r2SCAN run on Ca2RhGa3 (space group P63/mmc) finished: mean interband ε2 from 800 to 2500 nm = 28